DFT results

r2SCAN predicts that tetragonal LiNbCoAl4 in P4/mmm, no. 123 (NM calculation) has an enthalpy of formation of -0.3 eV per atom.